Simulation summary

With DFT (r2SCAN), we obtain for a TiRu5Al4(110) slab (space group P4/mmm) (slab thickness = 6.4 Å) a workfunction of 4.71 eV.
Calculations on an Ag6Al(001) slab (space group C2/m) (slab thickness = 18.8 Å) with r²SCAN+D3(BJ)-ATM yield a workfunction of 4.02 eV.
With r²SCAN+D3(BJ)-ATM+SOC, we obtain for a LaPtGeSi(010) slab (space group P21/m) (slab thickness = 13.0 Å) a workfunction of 3.87 eV.
Calculations on a PuOs2Si2(100) slab (space group I4/mmm) (slab thickness = 8.2 Å) with DFT (r2SCAN) yield a workfunction of 4.36 eV.
Calculations on the (11-20) surface of AgAl7 (space group R-3m) (7.2 Å film) with r²SCAN+D3(BJ)-ATM yield a workfunction of 4.05 eV.
Calculations on the (010) surface of SrAg2InGa (space group Imm2) (6.7 Å film) with rMS-RPBEl yield a workfunction of 3.56 eV.
With TASK, we obtain for a HfPt2Si2(100) slab (space group I4/mmm) (slab thickness = 5.9 Å) a workfunction of 4.53 eV.
Calculations on a ScS(10-10) slab (space group P63/mmc) (slab thickness = 12.3 Å) with DFT (r2SCAN) yield a workfunction of 3.58 eV.
Calculations on a MgPt2In(100) slab (space group I4/mmm) (slab thickness = 8.3 Å) with HISS yield a workfunction of 4.14 eV.
Calculations on a ZrGe3(001) slab (space group Cmcm) (slab thickness = 9.6 Å) with DFT (LDA) yield a workfunction of 4.41 eV.
With DFT (r2SCAN), we obtain for the (100) surface of YNiAl2 (space group Cmmm) (4.2 Å film) a workfunction of 3.81 eV.
Calculations on the (001) surface of Po (space group Pm-3m) (9.9 Å film) with DFT (r2SCAN) yield a workfunction of 4.33 eV.
Calculations on a D03 Fe3Ge(110) slab (slab thickness = 8.0 Å) with hybrid DFT (HSE06) yield a workfunction of 4.50 eV.
With r²SCAN+SOC, we obtain for an ordered Ta2W0.5Mo2.5(110) slab (space group P4/mmm) (slab thickness = 6.8 Å) a workfunction of 4.71 eV.
With DFT (PBEsol), we obtain for a TiRhPtAu(100) slab (space group I-4m2) (slab thickness = 11.9 Å) a workfunction of 4.66 eV.
Calculations on the (001) surface of Nb6Mo5Cu (space group Immm) (6.7 Å film) with BEEF-vdW yield a workfunction of 5.00 eV.
With DFT (r2SCAN), we obtain for a slab cut parallel to the (100) plane of MnAl (with a thickness of about 8 Å, orientation given in the ordered crystal's own axes) (remark: doubtful) a workfunction of 4.65 eV.
Calculations on the (100) surface of HfRuNiSi2 (space group I-4m2) (3.8 Å film) with DFT (PBEsol) yield a workfunction of 4.47 eV.
With DFT (PBEsol), we obtain for a Fe2CoNi(110) slab (space group Pmmm) (slab thickness = 6.1 Å) a workfunction of 5.02 eV.
With DFT (r2SCAN), we obtain for a slab cut parallel to the (10-10) plane of Y3PtIn3Sn2 (~13 Å thick, indexed on the ordered crystal's axes, outermost Sn replaced by Pb) a workfunction of 3.46 eV.
Calculations on a 2D slab of SnAsTe3 (space group R3m) (layer count 2) with r²SCAN+rVV10+SOC yield a workfunction of 4.95 eV.
Calculations on the (101) surface of KRh2P2 (space group I4/mmm) (11.1 Å film) with vdW-DF-cx yield a workfunction of 4.24 eV.
Calculations on a MgPt2Si2(010) slab (space group C2/m) (slab thickness = 3.4 Å) with WC yield a workfunction of 4.69 eV.
Calculations on the (10-10) surface of FeAl6Si2 (space group P-62m) (5.8 Å film) with DFT (r2SCAN) yield a workfunction of 4.15 eV.